crystal & case & theory & remark & core-level Hf 4f7/2 binding energy (from the vacuum level of the adsorbate-free surface, calibrated to one measured line) [eV] \\
\hline
F-terminated amorphous HfO$_{2}$ (6.7 F nm⁻²) & surface Hf atom (bonded to 5 F and O, and to Cl of the adsorbate; 1.8 Å below the adsorbate-free surface's top heavy atom) beside intact adsorbed ZrCl4, 0.84 nm⁻² coverage & PBEsol ΔSCF on r2SCAN+rVV10 geometries & its lab check passed, but had no case like this; one small patch, and a learned potential made the glass; the surface is metastable, as it has a lower form; its calibration, in a metal, may not carry over; a bond of the surface opens; less sure for a transition metal in a compound & 22.66 \\